First-principles data

triclinic Cu4P3Se4 (P-1, #2) / DFT (r2SCAN) / D_calc: 4.98 g cm⁻³ / energy relative to the most stable decomposition products: 7 meV/atom / cohesive energy: 3.45 eV/atom
pyrite-type zinc diselenide / r2SCAN+rVV10 / ΔH_f: -0.44 eV/atom
monoclinic TlNd3Te2 (C2/m, #12) / DFT (r2SCAN) / ΔH_f: -1.33 eV/atom
tetragonal NdIr2Ge2 (112) surface (P4/nmm, #129) / learned potential, on a structure that it relaxed and DFT didn't / CO adsorption energy from a machine learning potential (structure relaxed with that potential, not DFT): -1.79 eV